Crystal, System, Functional, Remark, Result
the reaction HCOOH* → COOH* + H* on Ru(0001) precovered with 5.9 CO per nm², 1.02 nm² cell, RPBE//rev-vdW-DF2, "the barrier may be too high, as the path starts above the reactants' lowest state", "reverse activation barrier from the separately adsorbed products 1.01 eV; ΔΔE_TS (covered − clean, each vs. gas phase) 0.40 eV"
"SiH2I2* → SiHI2* + H* step on PtSi(011) with Si termination, axes b < a < c, and 5.1 F per nm² preadsorbed", 1.58 nm² cell, rev-vdW-DF2, this method missed its lab check on clean surfaces' barriers, reverse activation barrier from the separately adsorbed products 0.51 eV
Si2H6(ads) → SiH3SiH2(ads) + H(ads) on iPr-dad-precovered (0.6 nm⁻²) Ni/Si-terminated NiSi(111), "1.54 nm² cell, iPr-dad: 1,4-diisopropyl-1,4-diazabutadiene", optB88-vdW//rev-vdW-DF2, the same calculation in rev-vdW-DF2 missed its lab check on clean surfaces' barriers, reverse activation barrier from the separately adsorbed products 1.51 eV; transition-state energy relative to the gas-phase reactant -0.32 eV
reaction CH3OH* → CH3* + OH* on Ir(111) precovered with 1.9 hfac per nm², "1.61 nm² cell, hfac: hexafluoroacetylacetonate", rev-vdW-DF2, "this method missed its lab check on clean surfaces' barriers; the layer rearranges into a higher form than its reference, and a lower one may exist", reverse activation barrier from the separately adsorbed products 1.88 eV